amorphous In-Zn mixed oxide with a molar In-to-Zn ratio of 1:5, Zn atom (bonded to 4 O; 2.71 Å from the defect) at an O vacancy with one H 2.6 Å away (charge +1; as H on metal; the missing O was bonded to 1 In and 3 Zn; the metals nearest to the vacant site are Zn at 2.4 Å, Zn at 2.6 Å, Zn at 2.7 Å, In at 2.9 Å and Zn at 3.1 Å) by r2SCAN meta-GGA (remark: not checked against measurements; a learned potential made the glass; includes a lasting rearrangement of the glass; without the cell's charged background, about 0.2 eV higher per unit of positive charge; with the core hole its sign may differ) → Zn 1s binding energy shift in the initial-state approximation, relative to the Zn mean in the pristine film 0.67 eV, Zn 1s BE shift (initial state only, same atom, defective minus pristine) 0.59 eV
amorphous mixed oxide of indium, gallium and zinc in the atomic proportions 2:1:1, Zn atom (bonded to 3 O and 1 H; to 4 O without the defect; 1.99 Å from the defect) at an O vacancy holding two H (charge +2; as one H on metal and a hydroxyl; the missing O was bonded to 1 In, 2 Ga and 1 Zn; nearest metals Ga at 1.7 Å, Zn at 2.0 Å, In at 2.2 Å, Ga at 2.9 Å and In at 3.8 Å) by r2SCAN meta-GGA (remark: not checked against measurements; a learned potential made the glass; without the cell's charged background, about 0.2 eV higher per unit of positive charge; with the core hole its sign may differ) → Zn 1s binding energy shift in the initial-state approximation, relative to the Zn mean in the pristine film 0.94 eV, Zn 1s BE shift (initial state only, same atom, defective minus pristine) 0.61 eV